First-principles data

crystal  symmetry  system  method  remark  result  observed
BiFeO$_6$Pb$_2$  #225  -  r2SCAN  -  lattice constant a 8.150 Å; density 9.513 g/cm³; mean distance to the nearest neighbour 2.175 Å  -
hafnon (HfO$_4$Si)  -  uniaxially strained by +0.75% along [110]  PBEsol  -  hole mass (harmonic mean over directions) 2.222 m_e; energy relative to the unstrained cell 0.280 meV/atom; uniaxial stress, positive in tension 1.234 GPa  -
HfZrTi2Mn2Ru2  P-4m2  -  PBEsol  -  formation energy -0.42 eV per atom  -
beta-SeSn  -  -  r2SCAN+rVV10  -  density 6.180 g/cm³; mean distance to the nearest neighbour 2.706 Å; lattice constant a 4.251 Å; lattice constant b 11.80 Å; lattice constant c 4.234 Å; mean distance from the Sn site to its 5 nearest neighbours 2.948 Å  SeSn (Pnma): density 6.18 g/cm³ (theoretical (fully dense) density)
FeMn  #51  -  PBEsol  -  density of states within about 0.2 eV of the Fermi level 1.161 states/eV per atom; mean Fermi velocity 3.106 10⁵ m/s  -
CoNi5  Amm2  -  r2SCAN  -  magnetic moment 0.93 μB per atom  -
GeMnVW  #216  -  MACE-MPA-0 (machine-learned potential)  not the ground state  shear modulus (Hill average) 29.98 GPa; Young's modulus (Hill average) 84.32 GPa; elastic constant C11 170.2 GPa; elastic constant C12 140.4 GPa; elastic constant C44 47.62 GPa; Poisson's ratio (Hill average) 0.406  -
BNTi$_2$  #63  -  r2SCAN-L  -  density of states within about 0.2 eV of the Fermi level 0.379 states/eV per atom  -
Cu$_2$GaO$_4$V  #187  keeping the Cu$_2$AlGaO$_4$ lattice  HSE06  -  magnetic moment 0.25 μB per atom  -
Pd$_4$TiV  #12  -  r2SCAN  without LO-TO splitting  highest zone-center phonon 263 cm⁻¹  -
AsBiLa$_2$O$_4$Te$_2$  #38  -  HSE12  -  computed band gap 0.96 eV  -
BaFeO$_6$ScSr  #216  -  HSE06  doubtful: it includes the strain energy of another functional's geometry  formation energy -2.50 eV per atom  -